The (0 1 0) face of monoclinic BiFO3S (P2_1/m) (10.6 Å thick) was studied in GGA-PBEsol, where its surface energy equals 0.3 J/m².

The (001) surface of RbCuTe3 (C2/c) (3.8 Å film) was studied in r2SCAN+SOC, where its surface energy equals 0.2 J/m².

The (100) surface of LaRhPdSbAs (P4/nmm) (17.9 Å film) was studied in r²SCAN, where its surface energy equals 1.1 J/m².

Within mBEEF, the (1 0 0) face of tetragonal TiW4 (I4/m) (10.6 Å thick) (remark: doubtful: it includes the strain energy of another functional's geometry) is found to have a surface energy of 3.5 J/m².

The (1 0 0) face of tetragonal Au4In (I4/m) (13.2 Å thick) was studied in PET-OMat-S (machine-learned potential), where its surface energy equals 0.7 J/m².

The (1 0 0) face of tetragonal HfInPtRh (I-4m2) (6.3 Å thick) was studied in MACE-MPA-0 (machine-learned potential), where its surface energy equals 1.4 J/m².

The (1 0 0) face of tetragonal Br5Cs2ITi (I4mm) (15.3 Å thick) was studied in PET-MAD-S 1.6 (machine-learned potential), where its surface energy equals 0.1 J/m².

Within GGA-PBEsol, the (1 1 0) face of tetragonal Fe3Pd5 (P4/mmm) (7.6 Å thick) is found to have a surface energy of 2.1 J/m².

Within GGA-PBEsol, the (1 1 0) face of monoclinic AlAu6Pd2 (C2/m) (8.7 Å thick) is found to have a surface energy of 1.4 J/m².

The (11-20) face of rhombohedral AuBaPd2 (R-3m) (11.6 Å thick) was studied in HISS (remark: doubtful: it includes the strain energy of another functional's geometry), where its surface energy equals 0.8 J/m².

Within r²SCAN, the (10-10) face of hexagonal rhenium trioxide (P6/mmm) (12.3 Å thick) is found to have a surface energy of 1.1 J/m².

The (0 0 1) face of orthorhombic AuBa2Se (Pmmn) (9.4 Å thick) was studied in r²SCAN, where its surface energy equals 0.6 J/m².

The (1 0 0) face of tetragonal AlLaMgPd2 (P4/nmm) (10.7 Å thick) was studied in HSE (remark: doubtful: it includes the strain energy of another functional's geometry), where its surface energy equals 1.0 J/m².

The (0 0 1) face of triclinic Nb3TaTi2 (P-1) (13.8 Å thick) was studied in vdW-DF-cx (remark: doubtful: it includes the strain energy of another functional's geometry), where its surface energy equals 2.6 J/m².

The (1 1 1) face of cubic Co3V (Pm-3m) (10.0 Å thick) was studied in MEAM (force field), where its surface energy equals 2.1 J/m².

The (0 0 1) face of monoclinic Au2PdSn2 (C2/c) (9.8 Å thick) was studied in PET-OMat-S (machine-learned potential), where its surface energy equals 0.6 J/m².

Within HSE, the (1 1 0) face of tetragonal HfMgZnZr (P4mm) (10.9 Å thick) (remark: doubtful: it includes the strain energy of another functional's geometry) is found to have a surface energy of 1.5 J/m².

Within r²SCAN, the (010) surface of Cu2V2O7 (Fdd2) (15.2 Å film) (remark: not the ground state) is found to have a surface energy of 0.5 J/m².

Within r²SCAN, the (1 1 0) face of tetragonal Ir5W4Zn (P4/mmm) (7.8 Å thick) is found to have a surface energy of 3.4 J/m².

The (100) surface of MoPtNi2 (I-4m2) (7.3 Å film) was studied in HSE (remark: doubtful: it includes the strain energy of another functional's geometry), where its surface energy equals 2.7 J/m².

Within HSEsol, the (001) surface of NbNi2 (I4/mmm) (15.6 Å film) (remark: doubtful: it includes the strain energy of another functional's geometry) is found to have a surface energy of 2.8 J/m².

The (1 1 1) face of cubic Pb3Yb (Pm-3m) (5.6 Å thick) was studied in HISS+SOC (remark: doubtful: it includes the strain energy of another functional's geometry), where its surface energy equals 0.4 J/m².

The (0 1 0) face of monoclinic cadmium stannate (C2/m) (8.2 Å thick) was studied in HSE, where its surface energy equals 0.9 J/m².

The (11-20) surface of CuH (P63mc) (5.7 Å film) was studied in DFT-LDA (remark: doubtful: it includes the strain energy of another functional's geometry), where its surface energy equals 0.6 J/m².